Simulation summary

At the PBEsol level, the EuAu2Ge2 (100) surface (I4/mmm, No. 139) (4.4 Å thick) shows a magnetic moment of 1.40 μB/atom.
At the r2SCAN level, RhCoPt2 (R-3m, No. 166) shows a magnetic moment of 0.91 μB/atom.